Compound  Space group  Case  Theory  θ_D from the mean sound velocity [K]
Ca2AgBiS4  P2/m  on the lattice of Ca2AgBiSe4  r2SCAN  223.0
ordered Cd0.75Mg0.25Se  R3m  -  PBEsol  192.1
CaOF  C2/m  -  PBEsol+D3(BJ)-ATM  527.6
RbMgP  P4/nmm  -  PBEsol  284.7